Simulation summary

Crystal	Space group	Theory	Calculated energy band gap [eV]
orthorhombic Al2Ga2In2Mn3Te12	No. 25	HSE06	1.1
rhombohedral Al2MgSbAsSe4	No. 160	HSE06	1.7
tetragonal Mg3NTe2	No. 129	r2SCAN+rVV10	1.3
orthorhombic InNiCu2	No. 62	r2SCAN	0.0